DFT results

Formula, Symmetry, Case, Method, Remark, Result
NbIBr2Cl, "Immm, #71", (011)-oriented surface, r²SCAN+rVV10, -, E_vac − E_VBM 6.51 eV
Rb8SnO6, "P63cm, #185", -, r2SCAN, -, crystallographic density D_x 4.08 g/cm3; energy above the convex hull of competing phases 21 meV per atom; energy of cohesion 3.13 eV per atom
Mn3Fe3(PO4)4, "P-1, #2", -, r2SCAN, -, R(58.4 nm) from TDDFT 11.3 %; R(30.4 nm) from TDDFT 0.87 %; inverse absorption coefficient α⁻¹ at 58.4 nm from time-dependent density functional theory 7.1 nm; inverse absorption coefficient α⁻¹ at 30.4 nm from time-dependent density functional theory 18.9 nm
Sr3GaN3, "P63/m, #176", -, r2SCAN, -, high-frequency dielectric constant 6.07; lowest zone-center optical phonon frequency 104 cm⁻¹; maximum phonon frequency ω_max at Γ (with NAC) 615 cm⁻¹; lowest IR-active phonon frequency 139 cm⁻¹; birefringence in the static limit 0.0764
Na2CuAs, Cmcm, -, HSE06, -, calculated E_g (direct) 1.39 eV
Ti3SnO8, "P2, #3", window: 120 400, PBEsol, -, phonon frequency ω of the strongest Raman-active mode with 120 < ω < 400 cm⁻¹ 307 cm⁻¹; scattering efficiency S of the strongest band at Raman shifts from 120 to 400 cm⁻¹ 477.1 10⁻⁹ per cm and steradian; total Raman scattering efficiency in the 120–400 cm⁻¹ range (excluding LO modes) 1989.0 10⁻⁹ per cm and steradian; peak area of the strongest Raman mode in the 120–400 cm⁻¹ region normalized to the area of the entire spectrum 13 %; maximum zone-center phonon frequency without the nonanalytic correction 784 cm⁻¹
CdAl4Sb4S, "R3m, #160", -, r²SCAN+rVV10, -, crystallographic density D_x 4.33 g/cm3; energy above the convex hull of competing phases 16 meV per atom; energy of cohesion 3.42 eV per atom
La4CoNi, Pmc21, -, "r²SCAN, at 300 K with vibrations", -, vibrationally corrected r²SCAN volume at 300 K 27.04 Å^3/atom
AgMgGaSe3, "I-42d, #122", -, r²SCAN+rVV10, -, calculated E_g (direct) 1.45 eV
MgMn2Ga2O8, Imm2, temperature: 300, Boltzmann equation in r²SCAN+U, without scattering by spins, "κ_l,avg at T = 300 K from r²SCAN+U 18.13 W/(m·K); smallest principal value of the lattice thermal conductivity tensor at 300 K from the Boltzmann transport equation with r²SCAN+U 17.16 W/(m·K); κ_L,max/κ_L,min at 300 K from the r²SCAN+U phonon BTE 1.14"
corundum-type Ti2O3, R-3c, (11-20) surface, r2SCAN, -, surface energy γ 1.45 J/m^2
CaNi3Zn2, "Cmmm, #65", -, r²SCAN+rVV10, -, heat of formation -0.24 eV per atom
Sr6ScGa(BO3)6, "R-3, #148", -, r²SCANh, -, calculated bandgap energy 6.44 eV
3R-moly disulfide, "R3m, #160", -, HSE06+D3, -, calculated bandgap energy 1.24 eV
ordered Hg0.75Zn0.25Te, "I-42m, #121", -, Boltzmann equation in r²SCAN+rVV10, -, ratio of coherence conductivity κ_c to total lattice thermal conductivity κ_L at 300 K (BTE with the r2SCAN functional) 15.89 %; mean phonon Γ/ω at 300 K (r2SCAN BTE) 7.30 %
chalcopyrite zinc tin diarsenide, -, -, r²SCAN's bands fitted to HSE06's (with spin-orbit coupling), -, SOC-included HSE06 gap of the input bands 0.86 eV
Ca2Al3, R-3m, -, r2SCAN, -, net spin moment 0.00 Bohr magnetons per atom
Ga2SiS, "I-42d, #122", -, QSGW, -, minimum direct band gap (QSGW) 2.62 eV
Cu2ZnSiS4, Pmn21, -, r²SCANh, -, static dielectric constant 8.3
DyAgTl2, "I4/mmm, #139", -, r2SCAN, -, intrinsic coherence length ξ_0 from r²SCAN 2009 nm; London magnetic penetration depth of the defect-free crystal from r2SCAN 49 nm; λ⟨ω²⟩ (r2SCAN) 33 meV²; Allen-Dynes logarithmic average frequency ω_ln calculated with the r2SCAN functional 6.6 meV
InAl2As3, "P3m1, #156", -, r²SCANh, -, calculated bandgap energy 1.88 eV
silver(I) tellurite (Ag2TeO3), "P21/c, #14", -, HSE06, -, heat of formation -0.54 eV per atom
Ti5Re4Al, "P4/mmm, #123", -, r2SCAN, -, shear modulus 79 GPa; Young's modulus 210 GPa
LaLuAl4, R-3m, -, r²SCAN+rVV10, -, shear modulus 59 GPa; Young's modulus 142 GPa